Computed values

Compound  Symmetry  Case  Theory  Average distance from each atom to its closest neighbor [Å]  Slab thickness d between the centres of the outermost atoms [Å]  Minimum nearest-neighbour distance [Å]
(110)-oriented ThSi2-type BaGe2 surface  -  5.0 Å thick layer  DFT (PBEsol)  2.753  3.629  2.413
(110)-oriented FeV surface  Pm-3m  12.0 Å thick layer  DFT (PBEsol)  2.401  10.15  2.284
(001)-oriented Ag2Mg surface  Immm  8.8 Å thick layer  DFT-LDA  2.765  7.074  2.759
(11-20)-oriented N2SnZn surface  P3m1  3.4 Å thick layer  DFT (PBEsol)  1.926  1.976  1.907